Simulation summary

Q: What does r2SCAN give for titanium at the Σ5 (310)[001] symmetric tilt grain boundary in bcc molybdenum (Mo-site substitution at the loosest site, GB area per solute 0.78 nm²) (remark: this method missed its lab check)?
A: The segregation energy ΔE_seg from a bulk Mo substitutional site (negative if bound) is 0.12 eV.